Simulation summary

According to HSE06, trigonal LiGaUCl6 [P-31c] has a calculated minimum vertical gap between the valence and conduction bands of 2.95 eV.
According to r²SCAN, Na2Ge3P3 [C2/m] has an a-axis hole effective mass of 0.25 m₀, an effective hole mass parallel to b of 1.8 m₀ and an out-of-plane hole effective mass (⊥ ab) of 10 m₀.
At the HSE06 level, orthorhombic SrLaCuTe2S [Cmcm] shows a calculated minimum vertical gap between the valence and conduction bands of 1.80 eV, a calculated band gap including spin-orbit coupling of 1.06 eV and a calculated min. direct gap (incl. SOC) of 1.60 eV.
According to r2SCAN+rVV10, orthorhombic Rb2MoS4 [Pnma] has an E_hull of 0.0 meV atom⁻¹, a cohesion energy of 3.99 eV per atom and a density of 3.18 g/cm3.
At the r2SCAN+U level, monoclinic CoP4O12 [P21] shows an electron effective mass along b of 9.5 m₀.
At the r²SCAN level, orthorhombic K2Be3SiAs4 [C222] shows an EFG V_zz (K) of -0.99 ×10²¹ V/m², a η of the EFG at K of 0.05, a magnitude of e²qQ/h at the K site of 1.45 MHz, a highest nuclear quadrupole resonance frequency of potassium of 0.725 MHz, an EFG V_zz (Si) of -0.56 ×10²¹ V/m² and a η of the EFG at Si of 0.00.
At the r2SCAN+rVV10 level, monoclinic Ba4AsSBr2 [P2/m] shows a reflectance (λ = 450 nm) of 15 %, a reflectance (λ = 550 nm) of 16 %, a reflectance (λ = 633 nm) of 12 % and a reflectance (λ = 650 nm) of 11 %.
At the r²SCAN level, trigonal RhRuF6 [P312] shows an E_hull of 18 meV atom⁻¹, a cohesion energy of 3.95 eV per atom and a density of 5.69 g/cm3.
According to r²SCAN, ZrNbNiP [P21/m] has an elastic stiffness constant C46 of -8.0 GPa.
At the r²SCAN level, orthorhombic Y2Si(PO4)2(P2O7) [P21212] shows a splitting of the top two valence bands of 0.00 eV.
According to r2SCAN+rVV10, C26H24Cl6Ga2P2 [P-1] has a CBM effective mass of 4.60 m₀.
According to r²SCAN, triclinic Pd8SnAs2 [P-1] has an elastic stiffness constant C24 of -1.5 GPa, an elastic stiffness constant C25 of -3.7 GPa, an elastic stiffness constant C26 of 5.9 GPa, an elastic stiffness constant C34 of 2.2 GPa, an elastic stiffness constant C35 of 5.7 GPa and an elastic stiffness constant C36 of -6.7 GPa.